DFT results

C on O's site near the interface of amorphous Al2O3 on amorphous InGaZnO4, 2.8 Å into the amorphous InGaZnO4 from interface 1 by HISS (remark: one site in one model; shallow levels aren't counted; includes a wider rearrangement of the stack) → stable defect charge from VBM to CBM of amorphous InGaZnO₄ 4 e
InN in P63mc, slip by 1/3[-12-10] on (10-10), between atomic planes 1.02 Å apart, between its closer planes by HSE06 on r²SCAN geometries (remark: not checked against measurements) → γus (normal relaxation only) 2372 mJ/m²
NH₂/NH-terminated amorphous Si₃N₄ (4.3 NH₂/nm², 4.3 NH/nm²), bis(ethylbenzene)molybdenum adsorbed on a full inhibitor layer of acetic acid (bound by AcOH + NH2* → C2H3O2* + NH3; 4.3 per nm²), less one molecule per cell,, simulation cell cross-section 1.16 nm² by ωB97M-V//r²SCAN+rVV10 (remark: not checked against measurements; one patch of a glass that a learned potential made; the slab has a lower form) → molecular ΔE_ads (negative for binding) -1.28 eV
amorphous InGaZnO4 (cooled at 3 K/ps), In atom (bonded to 6 O; 3.38 Å from the defect) at interstitial H (charge -1; as H on metal; nearest metals Zn at 1.8 Å, In at 1.9 Å, Zn at 2.5 Å, In at 3.4 Å and Zn at 3.5 Å) by LAK on r²SCAN geometries (remark: such values missed their lab check, which had only other elements; a learned potential made the glass; usually not the lowest form at this charge; includes a lasting rearrangement of the glass) → ¹¹⁵In quadrupole coupling C_Q (eQV_zz/h) 217 MHz
gas-phase reaction AgCl(CO) → AgCl + CO by a collision-limit estimate on ωB97M(2)//PBE0-D3(BJ) (remark: not checked against measurements) → common logarithm of an upper bound on the high-pressure-limit rate constant in s⁻¹ at 200 °C 5.3, common logarithm of an upper bound on the high-pressure-limit rate constant in s⁻¹ at 300 °C 7.4, common logarithm of an upper bound on the high-pressure-limit rate constant in s⁻¹ at 400 °C 8.9
single Re adatom on a free-standing pristine 1T-PtSe₂ monolayer by rev-vdW-DF2 on r²SCAN+rVV10 geometries (remark: not checked against measurements; may not be converged; a trap on the path costs more to leave) → ΔE‡ for passage through the sheet, relative to the landing site 0.05 eV
rock-salt ZrAs by PBEsol + Boltzmann transport with electron-phonon scattering (remark: the same calculation in r2SCAN missed its lab check; the lattice has imaginary phonons at 295 K in one or more functionals; the phonons aren't converged) → phonon-limited electrical resistivity at 295 K 37.7 μΩ·cm, λ_mfp at 295 K, from ρλ/ρe-ph 2.70 nm
the reaction cyclo[CH(O)CHCHCHCHCH]* + O* → cyclo[CCHCH(O)CHCHCH]* + OH* on Ru(0001) by rev-vdW-DF2 → C-H bond length in the transition state (breaking bond) 1.56 angstrom, length of the forming H-O bond in the transition state 1.18 angstrom, TS imaginary mode frequency with a frozen slab (absolute value) 1295 cm-1, total net Bader charge of the adsorbed species in the TS geometry -1.56 e, zero-point energy contribution to the forward activation barrier -0.17 eV
the reaction NbBr5* → NbBr4* + Br* on Si-terminated NbSi2(10-12) by rev-vdW-DF2 (remark: this method puts whole depositions too far uphill) → reaction energy E_rxn, non-interacting separate adsorbates -0.97 eV
isolated neutral Ru–Os atom pair, most stable electronic state found within the spin-unrestricted approach by scalar-relativistic CCSD(T) (remark: unlike r2SCAN's) → number of excess majority-spin electrons at a distance of 1.6 Å 0.00, number of excess majority-spin electrons at a distance of 1.8 Å 0.00, number of excess majority-spin electrons at a distance of 2 Å 0.00
CoO(OH)⁻(g) → CoO(g) + OH⁻(g) by ωB97M-V//ωB97X-D3(BJ) (remark: not checked against measurements) → ΔE_diss(0 K) 4.58 eV
polar orthorhombic (Pca21) Hf₀.₅Zr₀.₅O₂, εxx = εyy = -2% referred to the polar phase's (111) plane, this phase's own lowest-energy orientation, one SQS realization, Hf₁₆Zr₁₆O₆₄ by r²SCAN+rVV10 → average volume per cation 32.73 Å^3, mean in-plane stress (tensile positive) -8.7 GPa
Co(0001) (clean surface), O atom (in ClMoO2; bonded to Mo, and to 3 Co of the surface) of reacted MoO2Cl2 (split into ClMoO2 (on Co) and Cl (on Co)), coverage = 1.19/nm2 by r²SCAN on r²SCAN+rVV10 geometries (remark: other products may be lower) → ground-state Bader charge of O -1.06 e, final-state Bader charge of O, including the core-hole charge -0.74 e, extra electrons in the adsorbate's Bader volumes with the core hole relative to the ground state (overestimate of charge transfer) 0.82
amorphous-phase HfO₂, θ(F) = 6.7 nm⁻², reaction HfBr2* + F* + HBr(g) → HfBr3* + HF(g) at a top Hf atom (originally bonded to 5 F and 1 O), 1.19 nm^2 surface supercell by HSE06-D3(BJ)//r²SCAN+rVV10 (remark: not checked against measurements; a state may be metastable; one patch of a glass that a learned potential made; the surface is metastable, as it has a lower form) → ΔE of ligand uptake 0.06 eV
Mn(EtCp)2 adsorbed on hydroxylated α-Al2O3(0001), with 15.3 bridging OH per nm², molecular adsorption, coverage 0.73 nm⁻² by r²SCAN+rVV10 → shortest nonbonded distance from Mn of the adsorbed species to H of the substrate surface 2.96 angstrom, largest change in d(Mn–C) from the free to the adsorbed molecule 0.200 angstrom, largest C-C bond length change upon adsorption 0.013 angstrom
amorphous oxide of In and Zn in the atomic ratio 1:5, metal with a share of the trapped electrons at an O vacancy (charge 0) by HSE06 on r²SCAN geometries (remark: such values missed their lab check, which had only other elements; a learned potential made the glass; some sites may ionize in a larger cell) → unsigned ¹¹⁵In QCC (C_Q), avg. of 5 In sites 183 MHz, lower end of the range of ¹¹⁵In C_Q magnitudes at 5 indium sites 97 MHz, ¹¹⁵In quadrupole coupling e²qQ/h (C_Q), largest magnitude among 5 sites occupied by In 314 MHz, 1σ width of the distribution of indium-115 quadrupolar coupling (C_Q) magnitudes over 5 In sites 88 MHz
gaseous NO, 10 Pa in 100 Pa N₂ by unimolecular rate theory on r²SCAN-D4//PBE0-D3(BJ) (remark: the same calculation in ωB97M-V missed its lab check on main-group rates) → decadic logarithm of the maximum total rate coefficient for single-step unimolecular decomposition in s⁻¹ at 100 °C -80.2, decadic logarithm of the maximum total rate coefficient for single-step unimolecular decomposition in s⁻¹ at 200 °C -61.8, decadic logarithm of the maximum total rate coefficient for single-step unimolecular decomposition in s⁻¹ at 300 °C -49.8, decadic logarithm of the maximum total rate coefficient for single-step unimolecular decomposition in s⁻¹ at 400 °C -41.4
fluorinated (1̄11)-oriented slab of monoclinic ZrO₂ with 18.0 × 10¹⁴ fluorine atoms per cm², reaction Zr* + 4 F* + 2 HCOOH(g) → Zr vacancy + ZrF2(HCOO)2(g) + 2 HF(g) at a top Zr atom (originally bonded to already come out onto the surface, 6.4 Å from its site, and has 6 F), 1.33 nm² supercell with the surface rebuilt by ωB97M-V//r²SCAN+rVV10 (remark: r2SCAN+rVV10 missed its lab check on which materials etch; the surface has many rebuilt forms, and lower ones may exist; the surface is metastable, as it has a lower form) → overall energy of reaction per atom etched 2.87 eV
a-WO₃ with 4.1 OH/nm² (W native oxide model), reaction MoCl5 → MoCl4* + Cl* at a full inhibitor layer of bis(dimethylamino)dimethylsilane (bound by SiMe2(NMe2)2 + 2 H* → SiC4H13N* + C2H7N; 2.0 per nm²), less one molecule per cell,, 10 Pa gas pressure, 1.46 nm² cell by transition-state theory on r²SCAN+rVV10 (remark: not checked against measurements; an unconfirmed saddle; one patch of a glass that a learned potential made; the product can fall back, so it assumes a further step that takes 1 s; with estimated vibrations) → log10 of the net turnover frequency in s⁻¹ at 250 °C, neglecting competing reactions -5.0, log10 of the net turnover frequency in s⁻¹ at 400 °C, neglecting competing reactions -4.1, log10 of the net turnover frequency in s⁻¹ at 550 °C, neglecting competing reactions -5.6
AlOs in Pm3̄m, N at a vacancy trap on the Al sublattice, N coordination: 2 Al + 3 Os, one Os shifted from Os site to Al site, includes vacancy creation, N source: NH₃ (H₂ evolved), reference for removed Al: pure element by PBEsol on rescaled r²SCAN geometries (remark: not checked against measurements) → solution energy without ZPE correction 4.49 eV, energy of dissolution (r2SCAN ZPVE included) 4.09 eV
a-Hf₂Si₂O₅N₂, reaction Hf-O + H2O → Hf-OH + H-O of one molecule with one Hf-O bond, reaction product for a single bond of length 2.21 Å selected for low TS energy, target Hf bound to 6 O, departing O bound to 3 Hf at 99° and 137° from the bond by r²SCAN+rVV10 (remark: a learned potential made the glass; other bonds change too; the attacked bond doesn't fully break) → Bader charge on the attacked Hf atom 2.65 e, Bader charge q(O) of the leaving atom -1.32 e, AIM charge on the oxygen atom from the reactant molecule -1.34 e, partial charge (Bader) on the transferred H 0.63 e
β-AgMgSb, geometry optimized at the r²SCAN level by r²SCAN+SOC → mean Fermi velocity vF 6.07 ×10⁵ m/s
bare m-ZrO₂(1̄11) surface, C atom (bonded to H, 2 C and Hf; one of 5 alike) of intact adsorbed HfCp(NMe2)3, coverage = 0.75/nm2 by r²SCAN ΔSCF on r²SCAN+rVV10 geometries (remark: not checked against measurements) → C 1s core-level shift with respect to C bound to H, 2 C and Hf in gas-phase CpHf(NMe2)3 -0.45 eV, initial-state part of the C 1s shift (relative to C bonded to H, 2 C and Hf in gaseous HfCp(NMe2)3) 0.50 eV, final-state (screening) part of the C 1s shift (relative to C bonded to H, 2 C and Hf in gaseous HfCp(NMe2)3) -0.95 eV
polar o-Hf₀.₅Zr₀.₅O₂ co-doped with cation-site Gd (3.12%) and anion-site F (1.56%), zero external stress, single Zr₁₆Hf₁₅GdO₆₃F SQS cell, lowest-lying free (unconstrained) switching path found, 32-f.u. cell by HSE06 on r²SCAN+rVV10 geometries (remark: 4f levels left out) → theoretical Eg (at the transition state) 5.75 eV
gaseous LaI3, name: lanthanum triiodide by r²SCAN-D4//ωB97X-D3(BJ) (remark: not checked against measurements) → adiabatic ionisation energy to the rearranged cation 8.52 eV, electron affinity (adiabatic) 1.93 eV
α-cristobalite SiO₂(101) with 4.9 Q³ silanols/nm², surface O atom (bonded to Si, and to Si of the adsorbate; 0.4 Å below the adsorbate-free surface's top heavy atom) beside the adsorbed product of the step O-H* + SiPh(OMe)3 → O-SiPh(OMe)2* + MeOH, coverage = 0.61/nm2 by r²SCAN+rVV10 (remark: the product may have lower forms) → bond distance R(O–Si) 1.61 angstrom, O–Si(ads) bond length 1.61 angstrom
bare Si0.5Ge0.5(100), with buckled dimers (p(2×2)) versus amorphous SiO2 with 4.1 OH per nm², initial uptake of SiCl4 with no inhibitor, precursor at 10 Pa by transition-state theory on optB88-vdW//r²SCAN+rVV10 (no better than guessing on published processes) (remark: r2SCAN+rVV10 missed its lab check on sticking probabilities; first steps on ideal surfaces, not a film's selectivity; one patch of a glass that a learned potential made; the limits are for a further step that takes 1 s or no time; the reference surface relaxed to a lower form; the slab has a lower form; this approach missed its lab check on selectivity; uptake on bare SiGe is rough) → lower bound on log10 S at 500 °C (S being the uptake rate on bare SiGe divided by that on SiO₂) 3.8, lower bound on log10 S at 600 °C (S being the uptake rate on bare SiGe divided by that on SiO₂) 2.1, log10 relative uptake rate on bare SiGe vs. SiO₂ at 500 °C (upper limit) 5.0, log10 relative uptake rate on bare SiGe vs. SiO₂ at 600 °C (upper limit) 4.7
saddle point for the gas-phase MoOCl₃ + HCl → Mo(OH)Cl₄ addition, S = 1/2 pathway by ωB97X-D3(BJ) → magnitude of the imaginary wavenumber 1274 cm-1, Hirshfeld group charge Q of the atoms originating from the first reactant 0.06 e, spin density summed over the first reactant's atoms 0.98
a perfect crystal of C11b WSi2, pulled normal to (101) at 0 K with the lateral lattice held and no shear, in its smallest cell, which allows no slip, tension positive by DFT (r2SCAN) (remark: not fully relaxed) → normal stress σ at a strain of 30% 30.9 GPa
bare Mo(110) slab, dicarbonyl(methylcyclopentadienyl)(nitrosyl)molybdenum adsorbed on a full inhibitor layer of (dimethylamino)trimethylsilane (bound by SiMe3(NMe2) → SiC5H14N* + ½ H2; 2.0 per nm²), simulation cell cross-section 1.54 nm² by optB88-vdW//r²SCAN+rVV10 (remark: not checked against measurements; it binds more strongly between the inhibitors) → molecular ΔE_ads (negative for binding) -0.66 eV
BCl₃ adsorbate on the unpassivated Ta-terminated θ-TaN(0001) surface, molecular adsorption, coverage 1.12 nm⁻² by vdW-DF2 (remark: the surface is metastable, as it has a lower form; at best metastable, as a reacted form is lower in r2SCAN+rVV10) → shortest bond from adsorbate Cl to surface Ta 2.63 angstrom
bare Si(001)-2×1, gain peak (mostly the Si-H stretch of SiH bonded to Ge and two Si) in the infrared difference spectrum (after less before, reacting groups only, field normal to the surface, 20 cm-1 line width) of the step Si2H6(g) → Si2H5* + H* (at the two atoms of one dimer (bare Si and bare Ge)), supercell cross-section 2.4 nm² by r²SCAN+rVV10 (remark: the product may have lower forms) → band position (harmonic approximation) 2156 cm-1